Simulation summary

| Crystal | Space group | Case | Method | Remark | Result |
|---|---|---|---|---|---|
| TiZrI8 | C2, no. 5 | - | PBE | - | hole mass (harmonic mean over directions) 0.625 m_e |
| y-yttrium pyrosilicate | - | +2% uniaxial deformation along [100], cell otherwise fixed | PBE | - | hole mass (harmonic mean over directions) 4.873 m_e |
| InSc2B2N5 | R-3m, no. 166 | - | PBEsol | - | hole mass (harmonic mean over directions) 0.587 m_e |
| NbVO5 | Pm, no. 6 | +1.6% (001) biaxial strain, out-of-plane dimension fixed | PBE | - | hole mass (harmonic mean over directions) 2.044 m_e |
| barium aluminum niobate | Fm-3m, no. 225 | - | AM05 | - | hole mass (harmonic mean over directions) 1.146 m_e; shear modulus (Hill average) 112.0 GPa; Young's modulus (Hill average) 277.2 GPa; Poisson's ratio (Hill average) 0.237; longitudinal speed of sound in a polycrystal 7.095 km/s |
| NbTaO5 | Pm, no. 6 | uniaxial [001] strain of +2% | LDA | - | hole mass (harmonic mean over directions) 1.873 m_e; energy relative to the unstrained cell 0.880 meV/atom; uniaxial stress, positive in tension 1.258 GPa |
| Ti2Sc2O7 | Fd-3m, no. 227 | - | r2SCAN | doubtful | hole mass (harmonic mean over directions) 1.066 m_e |
| InGaS2 | P-6m2 | - | LDA | - | hole mass (harmonic mean over directions) 0.303 m_e; shear modulus (Hill average) 20.10 GPa; Young's modulus (Hill average) 50.79 GPa; elastic constant C11 99.57 GPa; elastic constant C12 30.33 GPa |
| ZrAl2SrO6 | Imm2, no. 44 | - | PBE+U | doubtful | hole mass (harmonic mean over directions) 1.287 m_e |
| Al3BP4 | R3m, no. 160 | - | LDA | - | hole mass (harmonic mean over directions) 0.342 m_e |
| Al2GaSc2N5 | R-3m, no. 166 | at the lattice parameters of Sc2InAl2N5 | PBEsol | - | hole mass (harmonic mean over directions) 0.569 m_e |
| TaLa2SbO8 | Cm, no. 8 | (010) biaxial strain, ε = -1% | PBEsol | doubtful | hole mass (harmonic mean over directions) 2.495 m_e |